Calculated properties

Calculations on chalcopyrite CuGaS2 (I-42d) with DFT (r2SCAN) yield a net magnetic moment μ of 0.00 μB per atom.

Calculations on Br1 Ge2 I7 Li4 (Pm, No. 6) with DFT (r2SCAN) yield a net magnetic moment μ of 0.00 μB per atom.

Calculations on Ca1 Mg3 Ni2 (P6/mmm, No. 191) with DFT-PBEsol yield a net magnetic moment μ of 0.00 μB per atom.

Calculations on Ca1 Cs2 O6 Te2 (R$\bar{3}$m, No. 166) with r²SCAN+rVV10 yield a net magnetic moment μ of 0.00 μB per atom.